1. Ge6Lu4Zn5 in Cmc2_1: r2SCAN interband part of Im ε(ω) at a photon energy of 0.5 eV 39, interband part of Im ε(ω) at a photon energy of 0.75 eV 26, interband part of Im ε(ω) at a photon energy of 1 eV 21, interband part of Im ε(ω) at a photon energy of 1.25 eV 17, interband part of Im ε(ω) at a photon energy of 1.5 eV 18, interband part of Im ε(ω) at a photon energy of 2 eV 23
2. Co2Ga3RhZr3 in P-62m: r2SCAN interband part of Im ε(ω) at a photon energy of 0.5 eV 61, interband part of Im ε(ω) at a photon energy of 0.75 eV 16, interband part of Im ε(ω) at a photon energy of 1 eV 16, interband part of Im ε(ω) at a photon energy of 1.25 eV 18, interband part of Im ε(ω) at a photon energy of 1.5 eV 16, interband part of Im ε(ω) at a photon energy of 2 eV 28